Relaxed structures from a DFT study of Ga at the coincidence interface of Mo(110) with Ti-terminated TiN(111)

They can include metastable forms and reference structures, such as a clean host or a free molecule. Learned potentials proposed many of the starting structures, and made any amorphous part.

A slab (GaMo84N39Ti52, net moment 6.6 μB), relaxed in r2SCAN with the first 40 atoms held:
176
Lattice="7.2762 2.5725 0 -1.819 12.8626 0 0 0 33.65" pbc="T T F"
N 1.835 0.884 12.577
N 0.319 3.456 12.578
N 3.259 3.461 12.578
N 6.189 3.461 12.577
N 1.681 6.017 12.583
N 4.643 6.024 12.578
N 0.082 8.575 12.595
N 3.031 8.578 12.595
N 5.992 8.583 12.59
N -1.424 11.161 12.583
N 1.496 11.155 12.588
N 4.421 11.15 12.592
N 2.935 13.741 12.579
Ti 1.846 2.611 13.77
Ti 4.768 2.605 13.777
Ti 0.226 5.182 13.75
Ti 3.209 5.189 13.752
Ti 6.176 5.189 13.76
Ti 1.546 7.737 13.759
Ti 4.521 7.745 13.751
Ti -0.001 10.304 13.781
Ti 2.92 10.304 13.777
Ti 5.861 10.306 13.769
Ti -1.424 12.889 13.78
Ti 1.472 12.885 13.781
Ti 4.369 12.88 13.781
Mo 1.382 1.33 16.116
Mo 5.931 3.897 16.137
Mo -0.294 6.532 16.12
Mo 2.426 6.517 16.117
Mo 5.132 6.501 16.129
Mo -1.203 9.114 16.118
Mo 1.534 9.121 16.127
Mo 4.26 9.118 16.127
Mo 0.562 11.66 16.099
Mo 3.323 11.675 16.106
Mo 2.311 14.204 16.103
Mo 5.072 14.217 16.098
Mo 0.544 3.909 16.151
Mo 3.229 3.897 16.155
Ga 1.59 11.194 4.51
Ti 1.796 2.604 6.499
Ti 4.729 2.606 6.495
Ti 0.258 5.177 6.495
Ti 3.189 5.181 6.499
Ti 6.13 5.177 6.494
Ti 1.648 7.772 6.488
Ti 4.587 7.75 6.498
Ti 0.107 10.328 6.5
Ti 3.038 10.327 6.51
Ti 5.978 10.323 6.498
Ti -1.404 12.877 6.487
Ti 1.51 12.89 6.507
Ti 4.423 12.878 6.487
N 0.342 1.739 7.626
N 3.279 1.753 7.639
N 1.742 4.317 7.634
N 4.68 4.319 7.631
N 0.198 6.891 7.628
N 3.133 6.891 7.63
N 6.078 6.891 7.63
N 1.589 9.459 7.65
N 4.537 9.455 7.64
N 5.918 12.03 7.634
N 4.398 14.604 7.624
N 0.055 12.032 7.652
N 2.991 12.033 7.658
Ti 0.289 3.457 8.848
Ti 6.167 3.458 8.847
Ti 1.683 6.032 8.849
Ti 4.626 6.031 8.85
Ti 1.825 0.89 8.858
Ti 3.23 3.46 8.852
Ti 0.131 8.596 8.857
Ti 3.08 8.596 8.86
Ti 6.019 8.599 8.852
Ti -1.407 11.166 8.854
Ti 1.533 11.168 8.87
Ti 4.477 11.165 8.861
Ti 2.938 13.752 8.858
N 1.789 2.601 10.114
N 4.724 2.601 10.115
N 0.242 5.167 10.112
N 3.186 5.171 10.112
N 6.128 5.17 10.11
N 1.624 7.74 10.116
N 4.573 7.738 10.115
N 0.076 10.309 10.124
N 3.018 10.308 10.126
N 5.958 10.308 10.122
N -1.44 12.888 10.114
N 1.49 12.891 10.123
N 4.42 12.885 10.12
Ti 0.354 1.742 11.385
Ti 3.289 1.742 11.387
Ti 1.744 4.31 11.379
Ti 4.691 4.313 11.382
Ti 0.169 6.869 11.376
Ti 3.117 6.873 11.374
Ti 6.071 6.877 11.376
Ti 1.562 9.439 11.38
Ti 4.5 9.438 11.38
Ti 0.05 12.024 11.382
Ti 2.977 12.02 11.381
Ti 5.906 12.017 11.381
Ti 4.4 14.601 11.384
Mo 2.362 2.641 18.341
Mo 5.093 2.641 18.331
Mo 0.579 7.797 18.343
Mo -0.346 10.374 18.319
Mo 2.39 10.373 18.323
Mo 5.124 10.371 18.331
Mo -1.272 12.935 18.322
Mo 1.461 12.94 18.317
Mo 4.195 12.944 18.316
Mo -0.367 2.645 18.351
Mo 1.465 5.224 18.371
Mo 4.184 5.221 18.363
Mo 3.304 7.796 18.357
Mo 6.023 7.797 18.369
Mo 1.462 1.359 20.56
Mo 0.561 3.932 20.572
Mo 3.287 3.93 20.569
Mo 6.012 3.93 20.565
Mo -0.352 6.513 20.569
Mo 2.378 6.511 20.572
Mo 5.108 6.507 20.573
Mo -1.256 9.084 20.556
Mo 1.471 9.085 20.561
Mo 4.197 9.086 20.565
Mo 0.561 11.653 20.552
Mo 3.291 11.654 20.553
Mo 2.373 14.223 20.556
Mo 5.105 14.224 20.553
Mo -0.35 2.649 22.802
Mo 2.379 2.649 22.799
Mo 5.108 2.648 22.796
Mo 1.469 5.223 22.801
Mo 4.198 5.223 22.802
Mo 0.559 7.796 22.798
Mo 3.288 7.796 22.799
Mo 6.017 7.796 22.8
Mo -0.351 10.367 22.791
Mo 2.378 10.368 22.793
Mo 5.107 10.369 22.796
Mo -1.259 12.938 22.794
Mo 1.469 12.938 22.792
Mo 4.197 12.939 22.791
Mo 1.47 1.361 25.035
Mo 0.561 3.934 25.041
Mo 3.29 3.934 25.039
Mo 6.018 3.934 25.037
Mo -0.352 6.51 25.04
Mo 2.378 6.509 25.041
Mo 5.107 6.508 25.041
Mo -1.261 9.083 25.035
Mo 1.467 9.084 25.037
Mo 4.195 9.083 25.038
Mo 0.559 11.654 25.032
Mo 3.287 11.655 25.033
Mo 2.379 14.225 25.034
Mo 5.107 14.226 25.033
Mo -0.346 2.65 27.163
Mo 2.382 2.649 27.163
Mo 5.11 2.649 27.162
Mo 1.471 5.223 27.163
Mo 4.2 5.223 27.163
Mo 0.556 7.796 27.162
Mo 3.286 7.796 27.163
Mo 6.016 7.796 27.163
Mo -0.353 10.368 27.161
Mo 2.375 10.368 27.161
Mo 5.103 10.369 27.162
Mo -1.257 12.939 27.161
Mo 1.469 12.939 27.161
Mo 4.196 12.939 27.161

A slab (GaMo84N39Ti52, net moment 6.7 μB), relaxed in r2SCAN with the first 40 atoms held:
176
Lattice="7.2762 2.5725 0 -1.819 12.8626 0 0 0 33.65" pbc="T T F"
N 1.835 0.884 12.577
N 0.319 3.456 12.578
N 3.259 3.461 12.578
N 6.189 3.461 12.577
N 1.681 6.017 12.583
N 4.643 6.024 12.578
N 0.082 8.575 12.595
N 3.031 8.578 12.595
N 5.992 8.583 12.59
N -1.424 11.161 12.583
N 1.496 11.155 12.588
N 4.421 11.15 12.592
N 2.935 13.741 12.579
Ti 1.846 2.611 13.77
Ti 4.768 2.605 13.777
Ti 0.226 5.182 13.75
Ti 3.209 5.189 13.752
Ti 6.176 5.189 13.76
Ti 1.546 7.737 13.759
Ti 4.521 7.745 13.751
Ti -0.001 10.304 13.781
Ti 2.92 10.304 13.777
Ti 5.861 10.306 13.769
Ti -1.424 12.889 13.78
Ti 1.472 12.885 13.781
Ti 4.369 12.88 13.781
Mo 1.382 1.33 16.116
Mo 5.931 3.897 16.137
Mo -0.294 6.532 16.12
Mo 2.426 6.517 16.117
Mo 5.132 6.501 16.129
Mo -1.203 9.114 16.118
Mo 1.534 9.121 16.127
Mo 4.26 9.118 16.127
Mo 0.562 11.66 16.099
Mo 3.323 11.675 16.106
Mo 2.311 14.204 16.103
Mo 5.072 14.217 16.098
Mo 0.544 3.909 16.151
Mo 3.229 3.897 16.155
Ga 1.553 9.453 4.472
Ti 1.793 2.605 6.497
Ti 4.726 2.61 6.495
Ti 0.26 5.17 6.491
Ti 3.19 5.172 6.495
Ti 6.135 5.173 6.491
Ti 1.648 7.774 6.522
Ti 4.57 7.758 6.487
Ti 0.126 10.313 6.527
Ti 3.021 10.308 6.52
Ti 5.999 10.34 6.486
Ti -1.432 12.893 6.495
Ti 1.506 12.878 6.491
Ti 4.449 12.901 6.492
N 0.342 1.743 7.633
N 3.277 1.74 7.628
N 1.741 4.317 7.634
N 4.678 4.32 7.632
N 0.19 6.884 7.63
N 3.141 6.884 7.634
N 6.075 6.894 7.621
N 4.541 9.461 7.626
N 0.053 12.039 7.641
N 2.995 12.038 7.635
N 5.922 12.031 7.64
N 4.394 14.605 7.635
N 1.593 9.459 7.699
Ti 0.287 3.459 8.847
Ti 3.228 3.459 8.849
Ti 4.626 6.031 8.847
Ti 6.016 8.6 8.844
Ti 2.939 13.744 8.85
Ti 1.825 0.885 8.852
Ti 6.165 3.457 8.851
Ti 1.683 6.029 8.851
Ti 0.132 8.594 8.866
Ti 3.083 8.596 8.867
Ti -1.402 11.171 8.855
Ti 1.536 11.177 8.869
Ti 4.473 11.168 8.852
N 1.788 2.601 10.112
N 4.722 2.6 10.114
N 0.241 5.167 10.112
N 3.187 5.168 10.111
N 6.128 5.171 10.111
N 1.626 7.736 10.123
N 4.574 7.737 10.117
N 0.078 10.312 10.127
N 3.018 10.311 10.128
N 5.955 10.307 10.122
N -1.441 12.89 10.117
N 1.49 12.891 10.122
N 4.421 12.886 10.119
Ti 0.354 1.743 11.384
Ti 3.289 1.742 11.385
Ti 1.744 4.31 11.377
Ti 4.691 4.313 11.382
Ti 0.169 6.867 11.376
Ti 3.118 6.872 11.376
Ti 6.07 6.878 11.374
Ti 1.562 9.44 11.382
Ti 4.501 9.439 11.379
Ti 0.049 12.024 11.384
Ti 2.978 12.02 11.382
Ti 5.904 12.016 11.381
Ti 4.399 14.601 11.383
Mo 2.362 2.641 18.341
Mo 5.093 2.641 18.331
Mo 0.579 7.797 18.343
Mo -0.346 10.374 18.319
Mo 2.39 10.373 18.323
Mo 5.124 10.371 18.331
Mo -1.272 12.935 18.322
Mo 1.461 12.94 18.317
Mo 4.195 12.944 18.316
Mo -0.367 2.645 18.351
Mo 1.465 5.224 18.371
Mo 4.184 5.221 18.363
Mo 3.304 7.796 18.357
Mo 6.023 7.797 18.369
Mo 1.462 1.359 20.56
Mo 0.561 3.932 20.572
Mo 3.287 3.93 20.569
Mo 6.012 3.93 20.565
Mo -0.352 6.513 20.569
Mo 2.378 6.511 20.572
Mo 5.108 6.507 20.573
Mo -1.256 9.084 20.556
Mo 1.471 9.085 20.56
Mo 4.197 9.086 20.565
Mo 0.56 11.653 20.552
Mo 3.291 11.654 20.553
Mo 2.373 14.223 20.556
Mo 5.105 14.224 20.553
Mo -0.35 2.649 22.802
Mo 2.379 2.648 22.799
Mo 5.108 2.648 22.796
Mo 1.469 5.223 22.801
Mo 4.198 5.223 22.802
Mo 0.559 7.796 22.798
Mo 3.288 7.796 22.799
Mo 6.017 7.796 22.8
Mo -0.351 10.367 22.791
Mo 2.378 10.368 22.793
Mo 5.106 10.368 22.796
Mo -1.259 12.938 22.794
Mo 1.468 12.938 22.792
Mo 4.196 12.939 22.791
Mo 1.47 1.361 25.035
Mo 0.56 3.934 25.04
Mo 3.29 3.934 25.039
Mo 6.018 3.933 25.037
Mo -0.352 6.51 25.04
Mo 2.377 6.509 25.041
Mo 5.107 6.508 25.041
Mo -1.262 9.083 25.035
Mo 1.466 9.084 25.036
Mo 4.195 9.083 25.038
Mo 0.559 11.654 25.032
Mo 3.287 11.655 25.033
Mo 2.379 14.225 25.034
Mo 5.107 14.226 25.033
Mo -0.346 2.65 27.163
Mo 2.382 2.649 27.163
Mo 5.11 2.649 27.162
Mo 1.47 5.223 27.163
Mo 4.2 5.223 27.163
Mo 0.556 7.796 27.162
Mo 3.286 7.796 27.162
Mo 6.016 7.796 27.162
Mo -0.353 10.368 27.161
Mo 2.375 10.368 27.161
Mo 5.103 10.368 27.162
Mo -1.258 12.939 27.161
Mo 1.469 12.939 27.161
Mo 4.196 12.939 27.16
